| Compound | Symmetry | Case | Theory | Remark | ¹⁷O quadrupole coupling constant [MHz] | ∫(ρ↑ − ρ↓) dV over the atom's Voronoi cell [electrons] |
|---|---|---|---|---|---|---|
| polar orthorhombic hafnium oxide | Pca2_1 | strontium-strontium pair (Sr_Hf–Sr_Hf), charge 0, spin 1, about C1 symmetry, nucleus: O with 1 O at 2.07 Å, 2 Hf at 2.10 to 2.11 Å and 1 Sr at 2.32 Å, with the most spin | r²SCAN on HSE06 geometries | the electron may be partly the host's own | -9.17 | 0.579 |